First-principles data

formula  functional  remark  result
a-La2Ti2O7/gallium nitride gate stack  r2SCAN with hybrid band edges  a learned potential made the glass  hole injection barrier 0.652 eV
a-Be0.7Si0.3O1.3/tungsten disulfide monolayer gate stack  r2SCAN  a learned potential made the glass; this method failed its lab check  mass density of the insulator 2.296 g/cm3; optical dielectric constant of the insulator 2.392
thulium nitride (100)/zinc oxide (10-10) heterojunction  r2SCAN+rVV10 with HSE06 band edges  4f levels left out  valence band offset Ev(TmN) − Ev(ZnO) 2.07 eV; conduction band offset Ec(TmN) − Ec(ZnO) 0.49 eV
a-HfO2 with a crystalline Mo3TaN4 overlayer, with 7 O/nm² at the interface  r2SCAN  a learned potential made the glass; this method failed its lab check  effective work function (EWF) 5.532 eV